DFT results

We ran DFT-r2SCAN on O_i defect in amorphous In-Zn oxide, cation ratio In:Zn = 5:1 (charge -1, with O bonded to In at 2.25 Å, In at 2.28 Å, In at 2.28 Å, In at 2.33 Å) (remark: a learned potential made the glass; a lower form of another sort isn't counted) and found that its Bader charge of that O is -1.06 e.